Task: estimate the PBEsol ΔSCF on r2SCAN+rVV10 geometries result for an F atom (bonded to B, and to Hf of the surface) of intact adsorbed BF3 on aminated m-HfO$_{2}$(001) with 3.8 bridging NH$_{2}$/nm² and 3.8 bridging OH/nm² (0.95 nm⁻² coverage) (remark: not checked against measurements; the surface is metastable, as it has a lower form).
Answer: F 1s core-electron binding energy shift (ΔCEBE) relative to F bound to B in an isolated BF$_{3}$ molecule -4.36 eV